DFT results

Q: What does LAK ΔSCF on r2SCAN geometries give for a Zr atom (bonded to 6 O at 2.07 to 2.25 Å and 1 F at 2.13 Å; bonded to the added F; 2.8 Å into the orthorhombic Hf0.5Zr0.5O2 from the electrode's outer plane that the polarization points towards) at F on O's site (2.4 Å into the orthorhombic Hf0.5Zr0.5O2 from the electrode's outer plane that the polarization points towards) in a stack of o-phase Hf0.5Zr0.5O2 with W(001) top and bottom electrodes and 6.0 added O per nm² (remark: atoms' shifts narrowly missed their lab check; one small model of the interface; the stack has a lower, rebuilt form; a final state screened by an electron from the metal, up to 1 eV under the poorly screened one; the oxide's binding energies are probably too high)?
A: The shift in Zr 3d core-electron binding energy (CEBE) on going from ZrF4 gas (vacuum-level zero) to the solid (Fermi-level zero) is -9.61 eV.

Q: What does LAK ΔSCF on r2SCAN geometries give for a Zr atom (bonded to 4 O at 2.02 to 2.17 Å and 1 N at 2.22 Å; 2.0 Å from the defect's centre; 2.3 Å into the monoclinic ZrO2(010) from the electrode's outer plane) at an O vacancy (2.0 Å into the monoclinic ZrO2(010) from the electrode's outer plane) in a stack of TiN(001)/m-ZrO2(010)/TiN(001) stack (remark: atoms' shifts narrowly missed their lab check; one small model of the interface; the stack has a lower, rebuilt form; the stack's own moments are left out; a final state screened by an electron from the metal, up to 1 eV under the poorly screened one; the oxide's binding energies are probably too high)?
A: The shift in Zr 3d core-electron binding energy (CEBE) on going from ZrF4 gas (vacuum-level zero) to the solid (Fermi-level zero) is -9.88 eV.